DFT results

According to DFT (r2SCAN), MgZn6Al2 in Immm has a worst-axis ρ_0λ of 11.2 ×10⁻¹⁶ Ω m².